First-principles data

- ZnInGaO4 in R3m, Se on O's site, on the 3a site with 1 Ga + 3 Zn neighbours at a mean 1.98 Å: DFT (r2SCAN) (remark: a lower state may be missing) unpaired-spin count for q = +6 0.0, unpaired-spin count for q = +2 0.0, unpaired-spin count for q = +1 1, unpaired-spin count for q = 0 0.0, Se local moment for q = +1 (PAW sphere) 0.34 Bohr magnetons
- cubic aluminum arsenide, Zr-for-Al substitution: DFT (r2SCAN) unpaired-spin count for q = +1 0.0, unpaired-spin count for q = 0 1
- zinc-blende gallium arsenide in #216, Ca-for-Ga substitution: DFT (r2SCAN) (remark: a lower state may be missing) unpaired-spin count for q = 0 1, unpaired-spin count for q = -1 0.0, Ca local moment for q = 0 (PAW sphere) 0.04 Bohr magnetons
- h-boron nitride, Fe-for-B substitution: r2SCAN+rVV10 unpaired-spin count for q = 0 5, unpaired-spin count for q = -1 4, unpaired-spin count for q = -2 3, Fe local moment for q = 0 (PAW sphere) 3.78 Bohr magnetons, Fe local moment for q = -1 (PAW sphere) 3.27 Bohr magnetons, Fe local moment for q = -2 (PAW sphere) 2.76 Bohr magnetons
- ordered In0.125Al0.875N in #8, W-for-Al substitution, chemically ordered alloy, 4b site, 4 N neighbors, mean bond length 1.90 Å: DFT (r2SCAN) (remark: the spin is unsure) unpaired-spin count for q = +3 0.0, unpaired-spin count for q = +2 1, unpaired-spin count for q = +1 2, W local moment for q = +2 (PAW sphere) 0.77 Bohr magnetons, W local moment for q = +1 (PAW sphere) 1.56 Bohr magnetons
- rutile titanium dioxide in #136, Co at an interstitial site: DFT (r2SCAN) (remark: a lower state may be missing) unpaired-spin count for q = +4 1, unpaired-spin count for q = +3 0.0, unpaired-spin count for q = +2 1, unpaired-spin count for q = +1 2, Co local moment for q = +4 (PAW sphere) 0.76 Bohr magnetons, Co local moment for q = +2 (PAW sphere) 0.97 Bohr magnetons
- rhombohedral aluminum fluoride, N at an interstitial site: DFT (r2SCAN) (remark: the spin is unsure; a lower state may be missing; the guest may have taken a host atom's site) unpaired-spin count for q = +3 0.0, unpaired-spin count for q = -3 0.0
- 4H-SiC in P63mc, interstitial Ta: DFT (r2SCAN) (remark: the spin is unsure; a lower state may be missing) unpaired-spin count for q = +5 0.0, unpaired-spin count for q = +4 1, unpaired-spin count for q = +2 1, unpaired-spin count for q = 0 1, unpaired-spin count for q = -1 0.0, Ta local moment for q = +4 (PAW sphere) 0.38 Bohr magnetons